Computed values

According to r2SCAN+U, a (10-12) slab of NiAs2O6 (space group P-31m) (O termination above As) has a surface energy of 0.9 J/m². According to r2SCAN+rVV10, a (10-10) slab of Y5Sb3 (space group P63/mcm) (Sb termination above Y) has a surface energy of 1.1 J/m². At the r2SCAN level, a (1 1 1) slab of Ba2Mn2As2O (space group C2/m) (Mn termination above Ba) shows a surface energy of 0.6 J/m². According to r2SCAN, a (1 1 0) slab of Al2Si2O7 (space group C2/c) (O (out of SiO) termination above Si (out of SiO) and O) has a surface energy of 1.6 J/m².